Computed values

a-Ga2O3, Ga atom (with a share of the trapped electrons; neighbours O at 1.91, 1.91 and 1.94 Å; nearest metal Ga at 2.45 Å; 1.66 Å from the defect) at an O vacancy holding one H (charge -1; as H on metal; the missing O was bonded to 3 Ga; nearest metals Ga at 1.5 Å, Ga at 1.7 Å, Ga at 2.0 Å, Ga at 3.1 Å and Ga at 3.3 Å)
functional: r2SCAN
remark: a learned potential made the glass; metals trap two of the electrons
change in s-orbital occupation in the atomic sphere relative to the same atom in the defect-free structure: 0.08